First-principles data

When TaCoIrNi (Pmmm) is calculated with PBEsol, the lowest zone-centre optic mode frequency (negative when imaginary) is 127.0 cm^-1.
When La3YSc2O6 (lanthanum yttrium scandium oxide) (No. 12) (-1% [001] uniaxial strain) is calculated with r2SCAN, the volume per atom is 19.9 Å3/atom.
We ran HSE06 on Cs2LiIrO6 (cesium lithium iridium oxide) (No. 225) and found that its calculated min. direct gap is 1.412 eV.
When YHBrI (No. 164) is calculated with optB88-vdW, the lowest zone-centre optic mode frequency (negative when imaginary) is 22.40 cm^-1.
When La3RuIn intermetallic (No. 69) is calculated with PBEsol, the calculated energy gap is 0.00 eV.
When Fe2CoPd3 (P2/m) is calculated with LDA, the total magnetic moment per atom is 1.43 μB per atom.
We ran PBEsol on CrMnPt4Al2 (P4/mmm) (remark: not the ground state) and found that its lowest zone-centre optic mode frequency (negative when imaginary) is 73.07 cm^-1.
When ordered In0.4Ga0.6As (No. 44) (+1% biaxial strain parallel to (001)) is calculated with r2SCAN, the strain energy is 1.483 meV per atom and the mean in-plane stress σ∥ (positive = tensile) is 0.999 GPa.
We ran r2SCAN on Lu3CP (No. 63) and found that its formation energy per atom is -0.98 eV atom⁻¹.
When 3R-Nb2CS2 (+1.6% [11-20] uniaxial strain) is calculated with rev-vdW-DF2, the DOS within ~0.2 eV of EF is 0.328 states/eV per atom, the strain energy is 3.045 meV per atom and the applied uniaxial stress (σ > 0 for tension) is 3.859 GPa.
When ordered ZnS0.5Se0.5 (No. 8) (Cm site ordering, fraction of unlike pairs = 61%) is calculated with Stillinger-Weber (force field), the relative energy vs. the Cm ordering with 44% heteroatomic pairs is -1.916 meV per atom.
We ran PBEsol on CoCu intermetallic (No. 221) and found that its volume per atom is 10.9 Å3/atom.